DFT results

[r2SCAN+rVV10] BaAu2Bi4 in Cmmm: exfoliation energy = 36.6 meV/Å², energy cost per atom of exfoliating a layer = 115 meV per atom, N(EF) of the monolayer = 0.38 per eV per atom, work function W of the 2D sheet = 4.52 eV, single-layer thickness (outermost atoms, center to center) = 6.47 Å